1. β-Si3N4(0001) with 6.0 OH and 6.0 NH per nm², reaction O-H* + WF6 → O-WF5* + HF (first ligand exchange), 1.50 nm² cell: HSE06-D3(BJ)//r2SCAN+rVV10 (remark: one edge is a state of the slab's back) calculated gap of the thin slab with its surface states (before the step) 5.02 eV, highest occupied level of the slab (before the step, relative to vacuum) -7.26 eV, lowest unoccupied level of the slab (before the step, relative to vacuum) -2.24 eV, calculated gap of the thin slab with its surface states (at the transition state) 1.97 eV, calculated gap of the thin slab with its surface states (after the step, with any gaseous product gone) 2.39 eV, highest occupied level of the slab (after the step, with any gaseous product gone, relative to vacuum) -7.41 eV
2. dimerized Ge(100)-(2×1) with one terminal Ge-H bond per dimer atom, etch step (*Ge)2(*GeH)Ge(OH) + H2O(g) + H2O(g) → (*Ge)2Ge(OH)2 + *GeH2 + H2O(g) (H2O breaking the Ge-Ge dimer bond, with a second H2O as the proton's relay), 1.28 nm² cell: HSE06-D3(BJ)//r2SCAN+rVV10 (remark: its k-points omit Γ, so the gap may be too wide) calculated gap of the thin slab with its surface states (before the step) 1.75 eV, highest occupied level of the slab (before the step, relative to vacuum) -5.12 eV, lowest unoccupied level of the slab (before the step, relative to vacuum) -3.37 eV, calculated gap of the thin slab with its surface states (after the step, with any gaseous product gone) 1.81 eV, highest occupied level of the slab (after the step, with any gaseous product gone, relative to vacuum) -5.15 eV, lowest unoccupied level of the slab (after the step, with any gaseous product gone, relative to vacuum) -3.34 eV
3. dimerized silicon (100)-(2×1) with one Si–H bond per dimer atom, reaction Si-H* + Ti(OMe)4 → Si-Ti(OMe)3* + MeOH (ligand exchange on a hydrogen-ended surface), 1.18 nm² cell: r2SCAN+rVV10 (remark: its k-points omit Γ, so the gap may be too wide) calculated gap of the thin slab with its surface states (before the step) 1.69 eV, calculated gap of the thin slab with its surface states (at the transition state) 1.68 eV, calculated gap of the thin slab with its surface states (after the step, with any gaseous product gone) 1.70 eV
4. (101) surface of α-cristobalite SiO2 with 4.9 Q³ silanols per nm², reaction Mg-O-H* + SiMe3(NMe2) → Mg-O-SiMe3* + HNMe2 (next cycle's ligand exchange; following O-H* + MgCp2 → O-Mg(C5H5)* + CpH and then O-Mg(C5H5)* + H2O → O-Mg(OH)* + CpH; the grafted Mg is bonded to two O and one OH of the surface), 1.63 nm² cell: HSE06-D3(BJ)//r2SCAN+rVV10 (remark: the reference surface relaxed to a lower form; the saddle covers only part of the step; the starting fragment isn't quite the equation's) calculated gap of the thin slab with its surface states (at the transition state) 5.74 eV